DFT results

orthorhombic Ir2Si (iridium silicide) [Pnma, orthorhombic], dilute Mn dopant by r2SCAN (remark: it replaces Si; with a chemical potential of -1.7 eV for the replaced atom) => dissolution energy from the elemental solute -0.67 eV
triclinic Bi4V2O11 (bismuth vanadium oxide) [P-1, triclinic], small hole polaron by r2SCAN => trapping energy E_trap 0.36 eV, level position above the VBM 1.04 eV, lattice distortion energy 0.68 eV
(100) double perovskite ReMgBa2O6 surface, terminated by half a plane of Ba, with O beneath by r2SCAN => electron work function 1.36 eV
wurtzite GaN, substitutional Li on the Ga site neighboring substitutional C on the N site by HSE06 (remark: C_N–Li_Ga(+3) can rearrange into a lower defect; C_N–Li_Ga can rearrange into a lower defect) => (3+/+) transition level above the valence band 1.43 eV, (3+/+) transition level below the conduction band 1.77 eV